GGA-PBEsol gives orthorhombic Au5Si3 (space group Pnc2, #30) an average volume per atom of 17.8 Å³ per atom.

r²SCAN+rVV10 predicts that Cu6Zn3As4S12 (space group R3) has an average volume per atom of 18.8 Å³ per atom.

HSEsol gives monoclinic BaYAlTiO6 (space group Cm, #8) an average volume per atom of 11.1 Å³ per atom.

r²SCAN+rVV10 predicts that cubic MgHg3Se4 (space group P-43m, #215) has an average volume per atom of 28.2 Å³ per atom.

r²SCAN predicts that Ni2Be3Si (space group R-3m) has an average volume per atom of 9.6 Å³ per atom.

r²SCAN gives orthorhombic Ir4B3 (space group Fmm2, #42) an average volume per atom of 11.4 Å³ per atom.

r²SCAN predicts that InGaS3 (space group Cc) (no spin) has an average volume per atom of 23.8 Å³ per atom.

r²SCAN+rVV10 gives monoclinic MoTeSe (space group Pm, #6) an average volume per atom of 23.6 Å³ per atom.